CCSD(T) with measured sublimation enthalpies run on reaction Mo(N(CH3)2)4(g) → Mo(s) + 4 CH3NCH2(g) + 2 H2(g) finished: reaction enthalpy at 298 K = 1.97 eV